Cd3ZnS2Te2 (Cm, monoclinic) by PBEsol → lowest optical phonon at the zone centre (negative if imaginary) 29.06 cm⁻¹
Hg3SeTe2 (Pmm2, orthorhombic) by PBEsol (remark: metallic, and in good metals electrons carry most of the heat; the lattice part leaves out scattering by electrons, so may be too high) → lowest optical phonon at the zone centre (negative if imaginary) 17.08 cm⁻¹, mean lattice thermal conductivity at 300 K 0.795 W/(m K), mean lattice thermal conductivity at 300 K with a single isotope of each element 0.796 W/(m K)
ordered Hf1.5Zr0.5Sn (P-4m2, tetragonal), -0.5% biaxial strain in the (001) plane by r2SCAN → lowest optical phonon at the zone centre (negative if imaginary) 62.33 cm⁻¹
SnCr2MnO6 (R3, rhombohedral) by rigid-ion Morse (force field) → lowest optical phonon at the zone centre (negative if imaginary) 178.5 cm⁻¹
Ag2PbSe2 (P-3m1, trigonal) by HSE06 → lowest optical phonon at the zone centre (negative if imaginary) 37.45 cm⁻¹
HfZrZn2 (P4mm) by PET-OMAD-S (machine-learned potential) → lowest optical phonon at the zone centre (negative if imaginary) 99.65 cm⁻¹
HfSnS4 (P3m1), +4.5% uniaxial strain along [1-100], other dimensions held by PET-OMat-S+D3(BJ) (machine-learned potential) → lowest optical phonon at the zone centre (negative if imaginary) 15.57 cm⁻¹
PtZr2Si2 (Immm, orthorhombic) by SevenNet-0 (machine-learned potential) → lowest optical phonon at the zone centre (negative if imaginary) 88.69 cm⁻¹
SnSiS2Se2 (C2, monoclinic) by PBEsol → lowest optical phonon at the zone centre (negative if imaginary) 49.28 cm⁻¹, mean electronic relative permittivity 6.770, mean lattice thermal conductivity at 300 K 2.151 W/(m K), mean lattice thermal conductivity at 300 K with a single isotope of each element 2.187 W/(m K), long-wavelength refractive index (mean over directions) 2.602
Ru2Si (P-62m, hexagonal), on the lattice of Co2Si by r2SCAN → lowest optical phonon at the zone centre (negative if imaginary) 153.5 cm⁻¹
silicon disulfide (SiS2) (P3_221, trigonal) by HISS → lowest optical phonon at the zone centre (negative if imaginary) 63.92 cm⁻¹
CdSnTeO6 (P312), on the lattice of CdGeTeO6 by PBEsol → lowest optical phonon at the zone centre (negative if imaginary) 91.53 cm⁻¹
La2Ba2AsP (Imma, orthorhombic) by PET-OMAD-S (machine-learned potential) → lowest optical phonon at the zone centre (negative if imaginary) 53.95 cm⁻¹
zirconium disulfide (ZrS2) (P6_3mc, hexagonal), on the lattice of VS2 by r²SCAN+rVV10 → lowest optical phonon at the zone centre (negative if imaginary) 39.21 cm⁻¹
NiWO4 (P-1) by PBEsol (remark: not the ground state; doubtful: it relaxed to a cell whose proportions differ from the given one's by over 8%) → lowest optical phonon at the zone centre (negative if imaginary) 97.51 cm⁻¹
HfZrPtTe6 (P3m1) by rVV10 → lowest optical phonon at the zone centre (negative if imaginary) 20.30 cm⁻¹
fluorine (F) (Cmce, orthorhombic), at 2 GPa by HSE06+D3 → lowest optical phonon at the zone centre (negative if imaginary) 27.69 cm⁻¹
GaCuY2 (Fm-3m, cubic) by PET-OMat-S (machine-learned potential) → lowest optical phonon at the zone centre (negative if imaginary) 63.93 cm⁻¹
AlGaIn2As3P (Cm, monoclinic) by HSE06 → lowest optical phonon at the zone centre (negative if imaginary) 55.03 cm⁻¹
Sn2AlZn3Y3La3 (Imm2, orthorhombic) by r2SCAN → lowest optical phonon at the zone centre (negative if imaginary) 39.12 cm⁻¹
MoTa2V3C3 (P3m1) by PBEsol → lowest optical phonon at the zone centre (negative if imaginary) 61.76 cm⁻¹, resistivity from phonons at 300 K (in the basal plane) 25.70 μΩ cm, resistivity from phonons at 300 K (along c) 20.71 μΩ cm, electron-phonon coupling constant λ 0.236, electrons' mean free path at 300 K 8.775 nm
AlGa4As3Sb2 (R3m, rhombohedral), -1.2% biaxial strain in the (10-10) plane by r2SCAN → lowest optical phonon at the zone centre (negative if imaginary) 38.26 cm⁻¹
ZnAsS3 (C2/m, monoclinic), on the lattice of ZnPS3 by r²SCAN+D3(BJ) → lowest optical phonon at the zone centre (negative if imaginary) 58.31 cm⁻¹
Zn2AuMg (I4/mmm, tetragonal) by PBEsol → lowest optical phonon at the zone centre (negative if imaginary) 108.6 cm⁻¹, resistivity from phonons at 300 K (in the basal plane) 5.497 μΩ cm, resistivity from phonons at 300 K (along c) 10.77 μΩ cm, electron-phonon coupling constant λ 0.257, electrons' mean free path at 300 K 20.53 nm